DFT results

HgAs2 (space group Pna21, orthorhombic); r²SCAN (remark: doubtful); hole mass (harmonic mean over directions): 0.408 m_e